Simulation summary

Calculations on rhombohedral Fe4In2NbTa (R-3m, no. 166) (+2.4% equibiaxial strain in (0001), other strain components zero) with DFT-PBE yield a mean distance to the nearest neighbour of 2.646 Å, a shortest distance from Ta to its first shell of neighbours of 2.635 Å and a longest distance from Ta to its first shell of neighbours of 2.710 Å. Calculations on rhombohedral Ge7Si4Sn3 (R3m, no. 160) (+1.6% equibiaxial strain in (0001), other strain components zero) with DFT-PBE yield a mean distance to the nearest neighbour of 2.514 Å, a shortest distance from Si to its first shell of neighbours of 2.427 Å and a longest distance from Si to its first shell of neighbours of 2.539 Å. Calculations on hexagonal AlC2Hf3 (P6_3/mmc, no. 194) (lattice fixed to that of Ta3AlC2) with DFT-r2SCAN yield a mean distance to the nearest neighbour of 2.286 Å and a mean distance from the Hf site to its first shell of neighbours of 2.201 Å. With DFT-PBE, we obtain for cubic BaBiCaO6Y (F-43m, no. 216) (lattice fixed to that of BaCaYNbO6) a mean distance to the nearest neighbour of 2.254 Å and a mean distance from the Bi site to its 6 nearest neighbours of 2.061 Å. With DFT-r2SCAN, we obtain for monoclinic Ge2Si2TiZr (P2, no. 3) (+1% equibiaxial strain in (001), other strain components zero) a mean distance to the nearest neighbour of 2.649 Å, a shortest distance from Zr to its first shell of neighbours of 2.683 Å and a longest distance from Zr to its first shell of neighbours of 3.394 Å. With DFT-PBE, we obtain for trigonal Al2AsGa2N3 (P3m1, no. 156) (lattice fixed to that of Ga2Al2N3P) a mean distance to the nearest neighbour of 1.992 Å and a mean distance from the As site to its 4 nearest neighbours of 2.340 Å. Calculations on Mo2Re2S5Se3 (Pm) (+3% shear strain between [010] and [001]) with PBE+D3(BJ) (remark: doubtful: the cells may differ in a second way, such as a distortion that only some of them made, so their differences needn't come from the stated change) yield a mean distance to the nearest neighbour of 2.428 Å, a shortest distance from Re to its first shell of neighbours of 2.388 Å and a longest distance from Re to its first shell of neighbours of 2.543 Å. With DFT-PBEsol, we obtain for zinc-blende ZnS (+1% equibiaxial strain in (001), other strain components zero) a mean distance to the nearest neighbour of 2.334 Å, a shortest distance from Zn to its first shell of neighbours of 2.334 Å and a longest distance from Zn to its first shell of neighbours of 2.334 Å. With DFT-PBEsol, we obtain for monoclinic Ge2N8Si3Sn (C2/m, no. 12) (+3.6% axial strain along [100] at fixed cross-section) a mean distance to the nearest neighbour of 1.879 Å, a shortest distance from Si to its first shell of neighbours of 1.810 Å and a longest distance from Si to its first shell of neighbours of 2.013 Å. Calculations on monoclinic Ni3PdSi4 (Pm, no. 6) (lattice fixed to that of PdNi3Ge4) with DFT-PBEsol yield a mean distance to the nearest neighbour of 2.356 Å and a mean distance from the Si site to its first shell of neighbours of 2.492 Å. Calculations on an ultrathin sheet of manganese bromide (lattice fixed to that of MnCl2) with DFT-PBE yield a mean distance to the nearest neighbour of 2.665 Å, a height between the outermost atoms of 3.174 Å and a mean distance from the Br site to its 3 nearest neighbours of 2.665 Å. With DFT-PBE, we obtain for η2-AlCu (+2.4% equibiaxial strain in (100), other strain components zero) a mean distance to the nearest neighbour of 2.507 Å, a shortest distance from Al to its first shell of neighbours of 2.421 Å and a longest distance from Al to its first shell of neighbours of 3.130 Å. With DFT-PBE, we obtain for hexagonal tantalum mononitride (P6_3/mmc, no. 194) (lattice fixed to that of MoN) a mean distance to the nearest neighbour of 2.173 Å and a mean distance from the Ta site to its 6 nearest neighbours of 2.182 Å. Calculations on orthorhombic nickel monosilicide (Pmmn, no. 59) (+2.4% axial strain along [010] at fixed cross-section) with DFT-PBEsol yield a mean distance to the nearest neighbour of 2.332 Å, a shortest distance from Si to its first shell of neighbours of 2.332 Å and a longest distance from Si to its first shell of neighbours of 2.394 Å. Calculations on α-cristobalite GeO2 (P41212) with DFT-PBE (remark: doubtful) yield a mean distance to the nearest neighbour of 1.765 Å. With DFT-PBE, we obtain for cubic MgO8Zn4 (F-43m, no. 216) (lattice fixed to that of MgMn4O8) a mean distance to the nearest neighbour of 1.964 Å and a mean distance from the Zn site to its 6 nearest neighbours of 1.990 Å.